Computed values

Crystal; Space group; Functional; Wavenumber of the lowest-lying optical phonon at the Brillouin zone centre (negative if imaginary) [1/cm]
Ba6CaMg; I4/mmm; PBEsol; 41.68
MgNi2In4; R-3m; MACE-MPA-0 (machine-learned potential); 57.08
V2SnO6; P-31m; PBEsol; -219.5
RuCo2Ni2Al5; Amm2; PBEsol; 88.72